Computed values

Hg₂CdSeS₂ (Cmc2₁)
functional: r2SCAN+rVV10
energy separation between the two highest valence bands: 0.01 eV

Y₆CoBr₁₀ (P-1)
functional: r2SCAN+rVV10
shear modulus of elasticity: 15.1 GPa
modulus of elasticity: 37.4 GPa
transverse contraction ratio: 0.24
density: 4.51 g/cm^3
bulk modulus: 22.8 GPa
universal elastic anisotropy index: 0.98

SrBiO₂F (P2₁/m)
functional: r2SCAN meta-GGA
bulk modulus B: 43 GPa

CaB₅O₇F₃ (Cmc2₁)
functional: r2SCAN meta-GGA
E_hull: 0.0 meV atom⁻¹
cohesive energy E_c: 6.42 eV atom⁻¹
density: 2.65 g/cm^3

ScMgHf2 (P4mm)
functional: r2SCAN meta-GGA
volume per atom: 23 Å^3/atom

Pd₁₅AuSn₄ (P4/mmm)
functional: r2SCAN meta-GGA
DOS at E_F with SOC: 0.66 per eV per atom

ScNi₂Sb (P6₃/mmc)
functional: r2SCAN meta-GGA
⟨V_Bader⟩(Sc): 10.7 Å^3
⟨V_Bader⟩(Ni): 15.0 Å^3
⟨V_Bader⟩(Sb): 22.1 Å^3

Mn₂Ga₅ (P4/mbm)
functional: r2SCAN meta-GGA
interband ε_2 at 0.5 eV: 94
interband ε_2 at 0.75 eV: 67
interband ε_2 at 1 eV: 53
interband ε_2 at 1.25 eV: 40
interband ε_2 at 1.5 eV: 33
interband ε_2 at 2 eV: 24

Cu2ZrTeS2 (C2/m)
functional: r2SCAN meta-GGA
b-axis hole effective mass: 0.11 mₑ
effective mass of holes at 5° to the c-axis: 0.57 mₑ
hole effective mass m_h* at 5° from the (100) normal: 3.8 mₑ

ordered YMg₀.₅Zn₀.₅ (P4/mmm)
functional: r2SCAN meta-GGA
volume-normalised absorption cross-section of a small spherical particle in water over 400–700 nm: 20 μm²/μm³
volume-normalised absorption cross-section of a small spherical particle in water over 700–1350 nm: 6.2 μm²/μm³

KCoF₆ (R-3m)
functional: r2SCAN+U
d_NN(Co–F): 1.75 Å
d_NN(K–F): 2.83 Å

LiTaTeO6 (R3)
functional: r2SCAN shifted to the HSE06 gap
n(0): 2.01
optical dielectric constant: 4.05
real refractive index (589 nm): 2.06
Δn(λ → ∞): 0.013
birefringence at a wavelength of 589 nm: 0.017
Abbe coefficient: 31